Computed values

Crystal & Symmetry & Theory & Softest optical mode frequency at q = 0 (negative if unstable) [1/cm] \\
\hline
TiNb2CN2 & I4/mmm & PET-MAD-S 1.6 (machine-learned potential) & 125.3 \\